DFT results

| Crystal | Symmetry | System | Theory | Mean radial displacement of the defect's first coordination shell (positive outward) [Å] | Largest displacement of a host atom [Å] |
|---|---|---|---|---|---|
| PbVAsO₆ | P312 | neutral O monovacancy (v_O), 27-atom cell | r2SCAN meta-GGA | 0.253 | 0.551 |
| Hf5TiN6 | P-6m2 | neutral Ti-on-Hf antisite (site 1 of 3), 48-atom cell | r2SCAN meta-GGA | -0.025 | 0.025 |
| AgCu4In | F-43m | neutral In-on-Cu antisite, 24-atom cell | r2SCAN meta-GGA | 0.075 | 0.125 |
| ordered In₀.₂₅Ga₀.₇₅As | Pm | neutral As-on-In antisite (As_In), 32-atom cell | r2SCAN meta-GGA | 0.003 | 0.097 |